Calculated properties

DFT-r2SCAN run on tetragonal La₂AsN [#123] finished: minimum optical phonon frequency ω_min at the Γ point (imaginary modes negative) = -213.3 1/cm
DFT-HSE06 run on zincblende BeSe [#216], -1.2% isotropic strain within the (111) plane finished: minimum optical phonon frequency ω_min at the Γ point (imaginary modes negative) = 518.2 1/cm
PET-OMAD-S (machine-learned potential) run on rhombohedral Li₄HgP₂ [#166] finished: minimum optical phonon frequency ω_min at the Γ point (imaginary modes negative) = 46.17 1/cm, orientation-averaged phonon thermal conductivity at room temperature = 4.436 W m⁻¹ K⁻¹, lattice contribution to the thermal conductivity normal to the c axis at room temperature = 4.239 W m⁻¹ K⁻¹, lattice thermal conductivity in the c direction at room temperature = 4.831 W m⁻¹ K⁻¹, average lattice thermal conductivity of the isotopically pure crystal at room temperature = 4.494 W m⁻¹ K⁻¹
DFT-r2SCAN run on tetragonal ZnIn₂GeN₄ [#121] finished: minimum optical phonon frequency ω_min at the Γ point (imaginary modes negative) = 140.7 1/cm
DFT-PBEsol run on tetragonal GaAl₄N₅ [#82], external pressure of 2.5 GPa finished: minimum optical phonon frequency ω_min at the Γ point (imaginary modes negative) = 247.3 1/cm, orientation-averaged phonon thermal conductivity at room temperature = 100.3 W m⁻¹ K⁻¹, lattice contribution to the thermal conductivity normal to the c axis at room temperature = 103.1 W m⁻¹ K⁻¹, lattice thermal conductivity in the c direction at room temperature = 94.81 W m⁻¹ K⁻¹, average lattice thermal conductivity of the isotopically pure crystal at room temperature = 103.7 W m⁻¹ K⁻¹
PET-OMAD-S (machine-learned potential) run on orthorhombic Al₄PAsSb₂ [#38] finished: minimum optical phonon frequency ω_min at the Γ point (imaginary modes negative) = 51.99 1/cm, orientation-averaged phonon thermal conductivity at room temperature = 27.67 W m⁻¹ K⁻¹, average lattice thermal conductivity of the isotopically pure crystal at room temperature = 28.14 W m⁻¹ K⁻¹
EAM (force field) run on tetragonal Ti₂Ag [#139] finished: minimum optical phonon frequency ω_min at the Γ point (imaginary modes negative) = 111.7 1/cm
DFT-PBEsol run on hawleyite (CdS), shear strain of +6.75% between the [001] and [110] directions finished: minimum optical phonon frequency ω_min at the Γ point (imaginary modes negative) = 230.3 1/cm
DFT-PBEsol run on tetragonal PtCu₂In [#119] finished: minimum optical phonon frequency ω_min at the Γ point (imaginary modes negative) = 111.9 1/cm, ρph(300 K) in the ab plane = 8.762 micro-ohm cm, e-ph resistivity at room temperature (I ∥ c) = 5.171 micro-ohm cm, electron-phonon coupling parameter = 0.262, electronic mean free path at room temperature = 14.73 nm
DFT-PBEsol run on Sc6O [P-31m], at 0.5 GPa finished: minimum optical phonon frequency ω_min at the Γ point (imaginary modes negative) = 153.7 1/cm
HSE06+D3(BJ) run on tetragonal C₂HgN₂ [#122], external pressure of 0.5 GPa finished: minimum optical phonon frequency ω_min at the Γ point (imaginary modes negative) = 39.69 1/cm
DFT-HSE06 run on cubic TiCrNiAl [#216], -1.2% [001] uniaxial strain finished: minimum optical phonon frequency ω_min at the Γ point (imaginary modes negative) = 146.5 1/cm